r²SCAN+D3(BJ) predicts that Ga8TeSSe6 (Cm) has an average electron effective mass of 0.19 m_0. LDA gives CaFCl (No. 156) an average electron effective mass of 1.18 m_0. PW91 gives AlSb (F-43m) (remark: doubtful) an average electron effective mass of 0.17 m_0. When it is measured, the electron mass is 0.3 m_e (optical). PBE predicts that zinc silicon nitride (ZnSiN2) (No. 160) has an average electron effective mass of 0.21 m_0. LDA predicts that CdZn3Mg2O6 (No. 8) has an average electron effective mass of 0.21 m_0. LDA predicts that In2Ga4AsP5 (Cm) has an average electron effective mass of 0.09 m_0. vdW-DF-cx gives Al4Ga2InScO12 (No. 6) an average electron effective mass of 0.36 m_0. r2SCAN predicts that Sn2CSi9 (No. 143) (remark: doubtful: the gap is so narrow that the bands may be inverted) has an average electron effective mass of 0.33 m_0.